{"formula": "orthorhombic KNd2AgS4", "sg": "Cmcm", "xc": "HSE", "remark": "4f levels left out", "computed min. direct gap [eV]": 2.22, "computed Eg^SOC [eV]": 2.08}
{"formula": "tetragonal calcium tetraboride(101) surface", "sg": "P4/mbm", "xc": "DFT-LDA", "surface energy [J m⁻²]": 2.36}
{"formula": "Al2MoO6", "sg": "P42/mnm", "xc": "r2SCAN+U", "computed min. direct gap [eV]": 1.49}
{"formula": "Cd4ZnS5", "sg": "I-4m2", "xc": "r2SCAN+rVV10", "E_form [eV/atom]": -0.81}
{"formula": "cubic Cu3Ir4O12(310) surface", "sg": "Im-3", "xc": "RPBE", "Ead of O using RPBE [eV]": 1.79, "adsorption energy of OH calculated with the RPBE functional [eV]": 0.29, "DFT-RPBE adsorption energy of atomic oxygen minus that of OH [eV]": 1.50}
{"formula": "orthorhombic Dy3Fe2Si3(010) surface", "sg": "Cmcm", "xc": "r²SCAN", "surface energy [J m⁻²]": 1.06}
{"formula": "trigonal MgBe4Te5(11-20) surface", "sg": "P3m1", "xc": "r2SCAN+rVV10", "E_vac − E_VBM [eV]": 5.49}
{"formula": "cubic WTc2Si", "sg": "Fm-3m", "xc": "r²SCAN", "atomic volume [Å3/atom]": 14.0}
{"formula": "orthorhombic InGa2N3(310) surface", "sg": "Cmc21", "xc": "r²SCAN", "surface energy [J m⁻²]": 1.69}
{"formula": "Y5SiTe4", "sg": "I4/m", "case": "(001) surface", "xc": "r²SCAN", "molecular NH3 adsorption energy (DFT, r2SCAN) [eV]": -1.04}
{"formula": "tetragonal GdWSi", "sg": "P4/nmm", "xc": "r²SCAN", "density ρ [g/cm³]": 10.34, "energy relative to the most stable decomposition products [meV per atom]": 106, "cohesive energy per atom [eV/atom]": 6.02, "density of states at the Fermi level [per eV per atom]": 0.45}
{"formula": "orthorhombic TiWNi6", "sg": "Pmm2", "xc": "r²SCAN", "shear modulus μ [GPa]": 90, "Young modulus [GPa]": 241}
{"formula": "monoclinic PrSiS3", "sg": "P21/c", "xc": "the study of doping limits (r2SCAN, against HSE06's band edges)", "CBM energy minus n-type Fermi-level pinning energy [eV]": 0.71}
{"formula": "orthorhombic CuPt(CN)4", "sg": "Cmcm", "xc": "r2SCAN+rVV10", "net magnetic moment μ [μB/atom]": 0.00}
{"formula": "orthorhombic Y7HgS5", "sg": "Cmcm", "xc": "r2SCAN+rVV10", "net magnetic moment μ [μB/atom]": 0.00}
{"formula": "monoclinic Sm2Mo2C3", "sg": "C2/m", "xc": "r2SCAN+rVV10", "remark": "4f moments left out", "net magnetic moment μ [μB/atom]": 0.00}
{"formula": "KMg2Au3", "sg": "Cmcm", "case": "(120) surface", "xc": "r²SCAN", "workfunction [eV]": 3.46}
{"formula": "orthorhombic Y3Ge5", "sg": "Fdd2", "xc": "r²SCAN", "compression modulus [GPa]": 78}
{"formula": "cubic Re4As5S4(100) surface", "sg": "F-43m", "xc": "r²SCAN", "N adsorption energy (r2SCAN) [eV]": 1.03}
{"formula": "CuBeGaSe3", "sg": "C2221", "case": "(130) surface", "xc": "r2SCAN+rVV10", "semilocal ionization energy [eV]": 5.23, "depth of the conduction band minimum below the vacuum level in semilocal DFT [eV]": 3.66}
{"formula": "cubic Zr4MoNi", "sg": "F-43m", "xc": "r²SCAN", "net magnetic moment μ [μB/atom]": 0.00}
{"formula": "rhombohedral ordered CdSe0.2S0.8", "sg": "R3m", "case": "nitrogen substituting for sulfur (NS)", "xc": "r2SCAN+rVV10, against HSE06's band edges", "acceptor ionization energy ΔEA from the valence band edge [eV]": 0.24, "deepest defect energy level (above the VBM or below the CBM, whichever is closer) [eV]": 0.24}
{"formula": "rhombohedral manganese fluorosilicate", "sg": "R-3", "xc": "HSE", "computed E_gap [eV]": 6.87}
{"formula": "rhombohedral Tm2GeS", "sg": "R-3m", "xc": "r²SCAN", "E_form [eV/atom]": -1.66}